Calculated properties

| Crystal | Space group | Case | Method | E_vac − E_CBM [eV] |
|---|---|---|---|---|
| RhLiRb2Cl6 | P-3m1, No. 164 | (10-10) surface plane, d_slab = 17.9 Å | r2SCAN | 3.49 |